r²SCAN+rVV10 run on HfO2(-111) (monoclinic, hydroxylated, 2.3 terminal OH nm⁻² + 2.3 bridging OH nm⁻²), surface O atom (bonded to 3 Hf, and to Ga of the adsorbate; 1.7 Å below the adsorbate-free surface's top heavy atom) beside the adsorbed product of the step O-H* + O-Ga(OH)2* → (O)2Ga(OH)* + H2O (earlier: GaMe3 binds at O-H and loses Me as CH4, then H2O replaces the grafted group's Me with OH, releasing CH4 (twice)), coverage 0.76 per nm² (remark: the product may have lower forms) finished: O-Hf bond length (min) = 2.15 Å, distance from O to its farthest bonded Hf neighbor = 2.20 Å, bond length between surface O and adsorbate Ga = 2.09 Å